Computed values

With PBE+rVV10L, we obtain for a sheet of ZrSnS2Se2 [P2/m] (1 layer) (remark: doubtful) a WF of 6.16 eV.